compound  space group  measured  functional  formation energy per atom [eV per atom]
thortveitite-type indium germanate  -  -  r2SCAN  -1.84
Ba2ZnAs2  Ibam, no. 72  -  r²SCAN+rVV10  -1.17
LaLuAs  I4/mmm  -  r²SCAN+rVV10  -1.11
lithium hexafluorohafnate (Li2HfF6)  P-31m, no. 162  -  r2SCAN  -3.71
Cs2Sn2Se3  I213  -  r²SCAN+rVV10  -0.86
K2Na8Ba2O7  P-3m1  -  r2SCAN  -1.60
erbium phosphide (ErP)  Fm-3m, no. 225  -  r2SCAN  -1.86
HoScCl6  F222, no. 22  -  r²SCAN+rVV10  -2.58
KPa4Sb5  R-3m  -  PBE  -0.45
lutetium tantalate (LuTaO4)  I41/a, no. 88  -  r2SCAN  -3.51
VMo2S4  C2/m, no. 12  -  r2SCAN  -0.98
TiCoNi2  Ama2  -  r2SCAN  -0.33
fluorite CdF2  Fm-3m  formation enthalpy -700.4 kJ/mol, or -2.42 eV/atom (298 K, fluorine bomb calorimetry)  r2SCAN  -2.50
BaEr2O4  Pnma, no. 62  -  r2SCAN  -3.66
Pb3O2Se  Cm  -  r2SCAN  -0.99
gallium antimonate (GaSbO4)  Cmmm, no. 65  -  r²SCAN+rVV10  -1.87